First-principles data

Zr₃Pt₂In₃ [No. 189]
functional: r²SCAN
electrons per atom (filled shells, In 5p): 2.3
band centre from the Fermi level (filled shells, In 5p): -3.16 eV

Ta2Ru2SbAs [Pm]
functional: r²SCAN
electrons per atom (filled shells, Sb 5p): 3.5
band centre from the valence band top (filled shells, Sb 5p): -3.86 eV
electrons per atom (filled shells, As 4s): 1.5
band centre from the valence band top (filled shells, As 4s): -11.71 eV
electrons per atom (filled shells, As 4p): 3.6
band centre from the valence band top (filled shells, As 4p): -3.96 eV

C₅H₃BrOS [No. 14]
functional: r2SCAN+rVV10
electrons per atom (filled shells, S 3p): 3.7
band centre from the valence band top (filled shells, S 3p): -3.29 eV
electrons per atom (filled shells, Br 4p): 5.0
band centre from the valence band top (filled shells, Br 4p): -2.25 eV

PbBiFeTiO₆ [No. 44]
functional: r2SCAN+U
electrons per atom (filled shells, O 2p): 5.0
band centre from the valence band top (filled shells, O 2p): -2.94 eV

HgNpSnBr6 [P312]
functional: r2SCAN+rVV10
electrons per atom (filled shells, Hg 5d): 10
band centre from the valence band top (filled shells, Hg 5d): -4.63 eV
electrons per atom (filled shells, Np 6d): 2.2
electrons per atom (filled shells, Np 5f): 3.9
band centre from the valence band top (filled shells, Np 5f): -1.79 eV
electrons per atom (filled shells, Sn 5s): 2.0

TmTe₃ [No. 63]
functional: r2SCAN+rVV10
electrons per atom (filled shells, Tm 5d): 2.0
electrons per atom (filled shells, Te 5s): 1.8
band centre from the Fermi level (filled shells, Te 5s): -11.25 eV
electrons per atom (filled shells, Te 5p): 4.3
band centre from the Fermi level (filled shells, Te 5p): -2.90 eV

Ga₂V₃O₈ [No. 15]
functional: r2SCAN+U
electrons per atom (filled shells, Ga 4s): 0.5
band centre from the valence band top (filled shells, Ga 4s): -7.66 eV
electrons per atom (filled shells, Ga 4p): 0.7
band centre from the valence band top (filled shells, Ga 4p): -5.71 eV
electrons per atom (filled shells, V 3d): 3.0
band centre from the valence band top (filled shells, V 3d): -3.02 eV

KHI [No. 160]
functional: r2SCAN+rVV10
electrons per atom (filled shells, K 3p): 6.0
band centre from the valence band top (filled shells, K 3p): -12.41 eV
electrons per atom (filled shells, H 1s): 1.0
band centre from the valence band top (filled shells, H 1s): -5.77 eV
electrons per atom (filled shells, I 5p): 5.7
band centre from the valence band top (filled shells, I 5p): -0.58 eV

LaCu₂Zn₁₀ [No. 69]
functional: r²SCAN
electrons per atom (filled shells, Zn 3d): 10
band centre from the Fermi level (filled shells, Zn 3d): -7.56 eV

La₃TeS₂ [No. 164]
functional: r2SCAN+rVV10
electrons per atom (filled shells, La 5d): 2.1
electrons per atom (filled shells, La 4f): 0.2
band centre from the Fermi level (filled shells, La 4f): -2.25 eV
electrons per atom (filled shells, Te 5s): 1.6
band centre from the Fermi level (filled shells, Te 5s): -12.06 eV
electrons per atom (filled shells, Te 5p): 4.4

SrMg2MnN4 [Pmn21]
functional: r²SCAN
electrons per atom (filled shells, Mn 3d): 5.0
band centre from the Fermi level (filled shells, Mn 3d): -4.40 eV
electrons per atom (filled shells, N 2p): 4.5
band centre from the Fermi level (filled shells, N 2p): -3.11 eV

WCr₄Pt [No. 216]
functional: r²SCAN
electrons per atom (filled shells, W 5d): 5.0
band centre from the Fermi level (filled shells, W 5d): -2.48 eV
electrons per atom (filled shells, Cr 3d): 5.2
band centre from the Fermi level (filled shells, Cr 3d): -2.30 eV
electrons per atom (filled shells, Pt 5d): 8.8
band centre from the Fermi level (filled shells, Pt 5d): -4.34 eV

CaLa2Zn8 [Immm]
functional: r²SCAN
electrons per atom (filled shells, La 5d): 3.1
band centre from the Fermi level (filled shells, La 5d): -1.83 eV
electrons per atom (filled shells, La 4f): 0.2
band centre from the Fermi level (filled shells, La 4f): -1.28 eV
electrons per atom (filled shells, Zn 3d): 10
band centre from the Fermi level (filled shells, Zn 3d): -7.34 eV

Cm₆TeO₁₂ [No. 148]
functional: r²SCAN
electrons per atom (filled shells, Te 5p): 1.3
band centre from the valence band top (filled shells, Te 5p): -6.44 eV
electrons per atom (filled shells, O 2p): 4.9
band centre from the valence band top (filled shells, O 2p): -3.24 eV

C₄H₁₆Mo₄N₂O₁₄ [No. 2]
functional: r2SCAN+U+rVV10
electrons per atom (filled shells, N 2p): 3.6
band centre from the valence band top (filled shells, N 2p): -6.21 eV
electrons per atom (filled shells, H 1s): 0.6
band centre from the valence band top (filled shells, H 1s): -5.03 eV
electrons per atom (filled shells, Mo 4d): 3.3
band centre from the valence band top (filled shells, Mo 4d): -3.69 eV

CsCuCdO₂ [No. 13]
functional: r²SCAN
electrons per atom (filled shells, Cs 5p): 5.9
band centre from the valence band top (filled shells, Cs 5p): -8.37 eV
electrons per atom (filled shells, Cu 3d): 9.5
band centre from the valence band top (filled shells, Cu 3d): -1.64 eV
electrons per atom (filled shells, Cd 4d): 9.9
band centre from the valence band top (filled shells, Cd 4d): -7.69 eV